With DFT-r2SCAN, we obtain for NaAlSe2 (I4/mcm) a ρ_calc of 3.73 g cm⁻³, an energy relative to competing phases of 21 meV per atom and a cohesive energy of 3.64 eV atom⁻¹.

Calculations on Ir6GeP2 (P-3m1) with DFT-r2SCAN yield a solar absorptance α_s (flat surface) of 31 %, a −Re(ε)/Im(ε) at a wavelength of 800 nm of 3.04, a power reflection coefficient at 800 nm of 87 %, a visible light transmission (VLT) at 10 nm film thickness of 45 % and a reflectivity difference ΔR between polarisations at λ = 800 nm of 0 points.

With DFT-r2SCAN, we obtain for PtSi2As2 (P2_1) a ρ_calc of 7.23 g cm⁻³, a cohesive energy of 4.48 eV atom⁻¹ and a N(E_F) of 0.141 per eV per atom.

With r²SCAN+rVV10, we obtain for RbScS2 (R-3m) a net magnetic moment μ of 0.0 μB/atom.